Calculated properties

r²SCAN run on Sr2RuRhSi2 (space group P-4m2) (remark: metallic, and in good metals electrons carry most of the heat) finished: bulk-to-shear modulus ratio = 1.17, compressional wave velocity = 4.08 km s⁻¹, transverse sound velocity = 2.58 km s⁻¹, average acoustic velocity = 2.84 km s⁻¹, Debye characteristic temperature = 289 K, κ_min = 0.60 W/m-K
r²SCAN run on Ti9In2Ga (space group P4/mmm) (remark: metallic, and in good metals electrons carry most of the heat) finished: bulk-to-shear modulus ratio = 2.96, compressional wave velocity = 5.13 km s⁻¹, transverse sound velocity = 2.47 km s⁻¹, average acoustic velocity = 2.78 km s⁻¹, Debye characteristic temperature = 316 K, κ_min = 0.81 W/m-K